Simulation summary

NiCo2Pt (space group P4/mmm) | PBEsol | compression modulus 242 GPa
Ca2PdAu (space group Fm-3m), (110) in-plane biaxial strain of +1%, no out-of-plane cell relaxation | r2SCAN | average distance from each atom to its closest neighbor 3.091 angstrom | shortest Ca–X distance (X in the first shell) 3.091 angstrom | distance from Ca to its farthest first-shell neighbor 3.114 angstrom
K4SiGeP4 (space group I222) | PET-MAD-S 1.6+D3(BJ) (machine-learned potential) | cell volume per atom 27 Å3/atom
CsSc2F7 (space group Cmmm) | PBEsol | electron effective mass 2.41 m_e